First-principles data

Within LDA, tetragonal MoNi9Bi2 (P4/mmm, no. 123) (remark: doubtful: it includes the strain energy of another functional's geometry) is found to have a formation energy of 0.2 eV per atom.

trigonal MgGeF6 (P-31c, no. 163) was studied in SCAN (remark: doubtful: it includes the strain energy of another functional's geometry), where its formation energy equals -3.1 eV per atom.

orthorhombic Pb2In2O5 (Immm, no. 71) was studied in TPSS (remark: doubtful: it includes the strain energy of another functional's geometry), where its formation energy equals -0.9 eV per atom.

cubic NaCaAs (F-43m, no. 216) was studied in PBEsol+D3, where its formation energy equals -0.9 eV per atom.

Within r2SCAN+rVV10, tetragonal PdPt4Ni3 (I4/mmm, no. 139) is found to have a formation energy of -0.1 eV per atom.

Within HSE, SnPt4SSe9 (P3m1) (remark: doubtful: it includes the strain energy of another functional's geometry) is found to have a formation energy of -0.5 eV per atom.

triclinic C16H4Br4N4 (P-1, no. 2) was studied in LDA (remark: doubtful: it includes the strain energy of another functional's geometry), where its formation energy equals 0.1 eV per atom.

Na2Li2HfS2O2 (C2/m) was studied in SCAN (remark: doubtful: it includes the strain energy of another functional's geometry), where its formation energy equals -2.1 eV per atom.

trigonal BiSF (P3m1, no. 156) was studied in rSCAN (remark: doubtful: it includes the strain energy of another functional's geometry), where its formation energy equals -1.3 eV per atom.

Within BEEF-vdW, trigonal Co6NiTa2V2 (P3m1, no. 156) is found to have a formation energy of -0.1 eV per atom.

Within PET-OMat-S (machine-learned potential), orthorhombic FeCoPtNi (Pmmm, no. 47) is found to have a formation energy of -0.2 eV per atom.

Within GGA-PBEsol, tetragonal NaCd2InSe4 (I-42m, no. 121) is found to have a formation energy of -0.7 eV per atom.